Computed values

[r2SCAN meta-GGA] orthorhombic Ti3Pt2Zn (space group Pmma): principal EFG component V_zz at the Pt site = -13.2 ×10²¹ V/m², EFG asymmetry parameter η at the Pt site = 0.27
[r2SCAN meta-GGA] tetragonal LiSr6Tl (space group I4/mmm): principal EFG component V_zz at the Li site = 0.05 ×10²¹ V/m², EFG asymmetry parameter η at the Li site = 0.00, magnitude of C_Q(Li) = 0.048 MHz, highest-frequency Li NQR line = 0.024 MHz
[r2SCAN meta-GGA] orthorhombic Ti2RhIr (space group Cmmm): principal EFG component V_zz at the Ir site = 5.76 ×10²¹ V/m², EFG asymmetry parameter η at the Ir site = 0.35, magnitude of C_Q(Ir) = 114 MHz, highest-frequency Ir NQR line = 57.9 MHz
[r2SCAN meta-GGA] trigonal YScAu2Ga2 (space group P-3m1): principal EFG component V_zz at the Au site = 25.2 ×10²¹ V/m², EFG asymmetry parameter η at the Au site = 0.00, magnitude of C_Q(Au) = 334 MHz, highest-frequency Au NQR line = 167 MHz
[r2SCAN meta-GGA] tetragonal Ta2Nb5Ir (space group I4/mmm): principal EFG component V_zz at the Ir site = 9.00 ×10²¹ V/m², EFG asymmetry parameter η at the Ir site = 0.00
[r2SCAN meta-GGA] hexagonal SrPt2Si (space group P6222): principal EFG component V_zz at the Pt site = 29.8 ×10²¹ V/m², EFG asymmetry parameter η at the Pt site = 0.31
[r2SCAN meta-GGA] orthorhombic Sc4AuCSb (space group Cmcm): principal EFG component V_zz at the Au site = 38.3 ×10²¹ V/m², EFG asymmetry parameter η at the Au site = 0.39, magnitude of C_Q(Au) = 506 MHz, highest-frequency Au NQR line = 260 MHz
[r²SCAN+rVV10] rhombohedral ordered Hg0.2Cd0.8S (space group R3m): principal EFG component V_zz at the Hg site = -0.70 ×10²¹ V/m², EFG asymmetry parameter η at the Hg site = 0.00, magnitude of C_Q(Hg) = 6.55 MHz, highest-frequency Hg NQR line = 3.27 MHz
[r2SCAN meta-GGA] hexagonal NiIr (space group P-6m2): principal EFG component V_zz at the Ir site = 6.91 ×10²¹ V/m², EFG asymmetry parameter η at the Ir site = 0.00, magnitude of C_Q(Ir) = 136 MHz, highest-frequency Ir NQR line = 68.1 MHz
[r²SCAN+rVV10] orthorhombic SrYAuTe3 (space group Cmcm): principal EFG component V_zz at the Au site = 6.38 ×10²¹ V/m², EFG asymmetry parameter η at the Au site = 0.68, magnitude of C_Q(Au) = 84.4 MHz, highest-frequency Au NQR line = 45.3 MHz
[r2SCAN meta-GGA] orthorhombic SrPtGa2Ge (space group Imm2): principal EFG component V_zz at the Pt site = 9.38 ×10²¹ V/m², EFG asymmetry parameter η at the Pt site = 0.65
[r2SCAN meta-GGA] orthorhombic RhPt3Zn (space group Cmcm): principal EFG component V_zz at the Rh site = -1.12 ×10²¹ V/m², EFG asymmetry parameter η at the Rh site = 0.59
[r²SCAN+rVV10] tetragonal La5AuSe8 (space group I-4): principal EFG component V_zz at the Au site = 16.7 ×10²¹ V/m², EFG asymmetry parameter η at the Au site = 0.00, magnitude of C_Q(Au) = 221 MHz, highest-frequency Au NQR line = 110 MHz
[r2SCAN meta-GGA] orthorhombic NiPt2Zn8 (space group Immm): principal EFG component V_zz at the Pt site = 9.90 ×10²¹ V/m², EFG asymmetry parameter η at the Pt site = 0.55
[r2SCAN meta-GGA] orthorhombic Mn6Co5Pt (space group Immm): principal EFG component V_zz at the Pt site = 2.41 ×10²¹ V/m², EFG asymmetry parameter η at the Pt site = 0.37
[r2SCAN meta-GGA] monoclinic Sr6Pd2N (space group P21/c): principal EFG component V_zz at the N site = 0.97 ×10²¹ V/m², EFG asymmetry parameter η at the N site = 0.43, magnitude of C_Q(N) = 0.480 MHz, highest-frequency N NQR line = 0.411 MHz